First-principles data

PET-OMat-S (machine-learned potential) gives a neutral S vacancy in Pb2SSe in R-3m (28-atom cell, from the pure elements) a formation energy E_f of 2.1 eV.
DFT-PBEsol predicts that a neutral native nitrogen interstitial (N(i)) in AlGaIn2N4 in Pm (vs. pure elements, 32 atoms/cell) (remark: doubtful: it includes the strain energy of another functional's geometry) has a formation energy E_f of 2.9 eV.
revPBE+D3(BJ) gives a neutral selenium antisite on the sulfur site (Se(S)) in SSe5 in C2 (supercell size: 36 atoms, chemical potential limit: Se-rich) (remark: doubtful: it includes the strain energy of another functional's geometry) a formation energy E_f of 0.0 eV.
SevenNet-l3i5 (machine-learned potential) gives a neutral vacant zinc site (Va(Zn)) in CdTe2Zn in R3m (vs. pure elements, 28 atoms/cell) a formation energy E_f of 1.4 eV.
DFT-PBE gives a neutral vacant copper site (Va(Cu)) (8-fold site) in CaCu5 in P6/mmm (supercell size: 36 atoms, chemical potential limit: Cu-rich) a formation energy E_f of 1.0 eV.
DFT-PBE gives a neutral native arsenic interstitial (As(i)) in CuAu-ordered AlAs2Ga (vs. pure elements, 32 atoms/cell) a formation energy E_f of 3.5 eV.
WC gives a neutral vacant oxygen site (Va(O)) (4-fold site) in monoclinic hafnium dioxide (supercell size: 24 atoms, chemical potential limit: O-rich) (remark: doubtful: it includes the strain energy of another functional's geometry) a formation energy E_f of 6.7 eV.
PET-OMat-S (machine-learned potential) gives neutral copper at an interstitial site (Cu(i)) in SSeZn2 in P3m1 (biaxially strained by +1% in the (0001) plane, supercell of 36 atoms, pure-element chemical potentials) a formation energy E_f of 1.8 eV.